First-principles data

Formula  Space group  System  Theory  Remark  Result
hydroxylated hexagonal La2O3(0001) (10.0 OH/nm²)  -  surface O atom (bonded to H and 2 La, and to Mo of the adsorbate; donating an H bond to O; 0.3 Å below the adsorbate-free surface's top heavy atom) beside the adsorbed product of the step O-H* + MoO2Cl2 → O-MoO2Cl* + HCl, areal coverage of 0.83 per square nanometer  r2SCAN+rVV10  one of several forms of this termination; the surface is metastable, as it has a lower form; the product may have lower forms  interatomic distance between bonded O and H atoms 0.97 Å; min. O-La bond distance 2.60 Å; longest O-La bond distance 2.67 Å; surface–adsorbate O–Mo bond length 2.08 Å; H···O distance of the donated hydrogen bond 2.11 Å
indium and niobium co-doped tetragonal-phase HfO2 (P42/nmc), at 12.5% and 12.5% of cation sites, respectively  -  zero stress, one Hf24In4Nb4O64 special quasirandom structure (SQS)  r2SCAN+rVV10  not checked against measurements; the tetragonal cell is distorted, and is tetragonal only on average  average high-frequency dielectric constant ε∞ 4.86
Ruddlesden-Popper Sr3Hf2O7  -  (001) film at +2% biaxial strain, space group Cmc21  GGA-PBEsol  not checked against measurements  deformation energy vs. the unstressed lattice 100.4 meV per formula unit; in-plane stress (σxx + σyy)/2 (tensile positive) 4.6 GPa
O-transfer step from adsorbed O3 to the Ru(10-15) surface, O3* → O2* + O*  -  -  r2SCAN+rVV10//rev-vdW-DF2  not checked against measurements  surface reaction energy ΔE, each adsorbate in its own cell -3.54 eV
hexagonal MoP  P-6m2  free-standing 0.84 nm thick (10-10) film, P-terminated upper face, dissimilar lower face, 6 atomic layers  RPBE on rescaled r2SCAN geometries  this method missed its lab check on elements' work functions  (Φ_top + Φ_bottom)/2 4.57 eV
monoclinic ZrO2  P21/c  La-for-Zr substitution, charge +1, spin 1, about C1 symmetry, nucleus: O with 2 Zr at 2.05 to 2.24 Å, 1 O at 2.29 Å and 1 La at 2.36 Å, with the most spin, mean of 2 alike  HSE06 hybrid DFT  a lower, rearranged state exists  net p-electron spin within the atom's projector augmented-wave sphere 0.428 electrons
beta-Ga2O3  C2/m  Pt migration by the interstitial mechanism, path: the lowest for long-range travel along one line, charge +2  GGA-PBEsol  a rival form or path lies close; not checked against measurements  pressure derivative of the migration barrier, dE_m/dP -0.1 Å^3; strain derivative of the migration barrier for biaxial strain in the (001) plane (tensile positive) -31 meV/%; change in migration barrier per unit tensile strain, uniaxial stress along [100] 38 meV/%
wurtzite ZnO alloyed with Mg at 66.7% of the cation sites  -  (0001) growth plane, -1% biaxial strain, disorder represented by a single quasi-random Mg32Zn16O48 supercell  DFT-LDA  the same calculation in r2SCAN+rVV10 missed its lab check  in-plane optical dielectric constant (perpendicular to c) 3.41; high-frequency relative permittivity ε∞ along c 3.50
reaction POF3* → PF3* + O* on Ir(111) precovered with 2.9 PF3 per nm²  -  surface cell area 1.03 nm²  rev-vdW-DF2  -  d(O–P) at the transition state for the bond being cleaved 2.16 Å; modulus of the imaginary harmonic frequency of the transition structure on a rigid slab 195 cm⁻¹; net Bader charge of the adsorbate at the transition state -0.62 e; change in forward activation energy on including zero-point energy -0.02 eV
amorphous InGaZnO4 cooled from the melt at 270 K/ps  -  O vacancy (charge +1; the missing O was bonded to 1 In, 1 Ga and 2 Zn; nearest metals Ga at 1.8 Å, In at 2.1 Å, Zn at 2.3 Å, Zn at 2.5 Å and In at 3.6 Å)  HSE06 hybrid DFT  not checked against measurements; a learned potential made the glass  energy with respect to the mean of the two adjacent charge states (positive means this state is never stable) 0.33 eV
amorphous In-Ga-Zn oxide (In:Ga:Zn = 2:3:1)  -  O atom (neighbours Ga at 1.84 Å (which has 4 O), Ga at 1.84 Å (4 O), Zn at 2.21 Å (4 O); 2.7 Å from the defect) at an O vacancy holding one H (charge +1; as H on metal; the missing O was bonded to 1 In and 2 Ga; nearest metals Ga at 2.0 Å, In at 2.0 Å, Ga at 2.4 Å, Ga at 3.5 Å and Zn at 3.5 Å)  r2SCAN meta-GGA  such values missed their lab check; a learned potential made the glass  ¹⁷O quadrupole coupling C_Q (eQV_zz/h) 4.77 MHz; quadrupole asymmetry parameter η 0.58
electron-impact fragmentation of SF3Br gas into the cation SF3⁺ and the atomic anion Br⁻  -  -  r2SCAN-D4//ωB97X-D3(BJ)  not checked against measurements  thermochemical reaction threshold ΔE(0 K) 7.02 eV
Mo_6 cluster on the clean α-Al2O3(0001) surface  -  unreacted on the surface  rev-vdW-DF2  the same calculation in r2SCAN+rVV10 missed its lab check; the flat form isn't level  energy of the heaped or upright form less the flat-lying form -0.16 eV
amorphous form of In2O3  -  In atom (with a share of the trapped electrons; neighbours O at 2.12, 2.15, 2.28, 2.28 and 2.44 Å; nearest metal In at 3.09 Å; 2.09 Å from the defect) at an O vacancy (charge 0; the missing O was bonded to 3 In; nearest metals In at 1.7 Å, In at 2.1 Å, In at 2.3 Å, In at 3.3 Å and In at 4.0 Å)  LAK ΔSCF on r2SCAN geometries  not checked against measurements; a learned potential made the glass; the structure isn't a minimum in HSE06; it may ionize in a larger cell  In 3d XPS binding energy shift vs. the mean over In atoms in the defect-free film -0.10 eV
aqueous-phase reaction Si(C2H3O2)(OH)3 + H2O → Si(C2H3O2)(OH)4⁻ + H⁺  -  ligand, in any protonation state: acetate  LC-ωPBE-D3(BJ)/SMD//B3LYP-D4 with no outer waters and a literature proton hydration energy  the same calculation in ωB97M-V/SMD missed its lab check; the method's mean absolute error on like measurements is 4.1 log units  acid ionization constant (pK_a) at 25 °C 10.7
the reaction MoO2(CH3)Cl* → MoO2Cl* + CH3* on Mo(110)  -  -  optB88-vdW//rev-vdW-DF2  this method puts whole depositions too far uphill  surface reaction energy ΔE, each adsorbate in its own cell -0.41 eV
tetragonal Nb4N3  I4/mmm  W in an interstitial position  r2SCAN meta-GGA  not checked against measurements  solution energy of W relative to bulk W 8.05 eV
free-standing (010) slab of polar orthorhombic (Pca21) HfO2 with 8 cation layers  -  polar axis along c, in-plane lattice parameters relaxed, areas refer to the as-cut cell, clean surfaces  HSE06 on r2SCAN+rVV10 geometries  not checked against measurements  specific surface energy (mean of both faces) 1.9 J/m^2; energy difference E − Em (m: bulk monoclinic P21/c phase) 465.0 meV per cation; polymorph energy of the bulk from which the slab was cut, measured from the monoclinic (P21/c) bulk 72.4 meV per cation; magnitude of the vacuum-level step across the film 0.00 eV
the gas-phase abstraction Ni(tmeda)Cl2 + H → Ni(CH3N(CH2)CH2CH2N(CH3)CH3)Cl2 + H2  -  tmeda: tetramethylethylenediamine  ωB97X-D3(BJ)  spin-contaminated  first product's Hirshfeld charge on nickel 0.20 e
hexagonal TaN  P-6m2  free-standing 0.72 nm thick (0001) film, 5 atomic layers thick, Ta-terminated top and bottom, top side covered with 6.7 ordered Cl adatoms per nm², current in the [1-100] direction at 300 K  PBEsol + non-self-consistent spin-orbit coupling on rescaled r2SCAN geometries  not checked against measurements; a slightly lower magnetic state may exist; the adsorbed atoms are so close that they probably repel and overlap  ballistic-limit G/W (chemical potential shift Δμ = -0.2 eV) 6.01 G₀/nm; ballistic-limit G/W (chemical potential shift Δμ = -0.1 eV) 5.29 G₀/nm; ballistic-limit G/W (chemical potential shift Δμ = +0.1 eV) 3.23 G₀/nm; ballistic-limit G/W (chemical potential shift Δμ = +0.2 eV) 2.62 G₀/nm
O vacancy near the amorphous HfO2/amorphous In3GaZn2O8 interface  -  4.4 Å from interface 1 in a-HfO2, coordinated by 3 Hf  HSE06 hybrid DFT  one site in one model; shallow levels aren't counted; the defect moves or rebonds away from this site; a lower structure may be missing  q for E_VBM ≤ EF ≤ E_CBM in a-In3GaZn2O8 2 e
bare TiN(100) surface  -  N atom (bonded to 2 C and Hf, and to Ti of the surface; N-C 1.47 Å, N-Hf 2.16 Å, N-surface Ti 2.29 Å) of intact adsorbed HfCp(NMe2)3, areal coverage of 0.86 per square nanometer  RPBE ΔSCF on r2SCAN+rVV10 geometries  not checked against measurements; the hole is probably overscreened in this small cell  N 1s XPS chemical shift vs. gas-phase Hf(C5H5)[N(CH3)2]3 (N bonded to 2 C and Hf) after adding the surface's pre-adsorption work function -0.83 eV
Si  -  substitutional Ni, charge +1, spin 1/2, about C3v symmetry, nucleus: Ni with 4 Si at 2.28 to 2.29 Å, part of the defect and with the most spin  DD-PBE0 on HSE06 geometries  not checked against measurements; sensitive to the k-mesh; rough, as it's sensitive to the k-mesh  nuclear quadrupole coupling constant e²qQ/h of ⁶¹Ni -27.9 MHz
isolated neutral Ti–Nb atom pair  -  lowest-energy spin-unrestricted solution found  scalar-relativistic Hartree-Fock  unlike r2SCAN's  difference between the numbers of majority- and minority-spin electrons at 1.4 Å 3; difference between the numbers of majority- and minority-spin electrons at 1.5 Å 3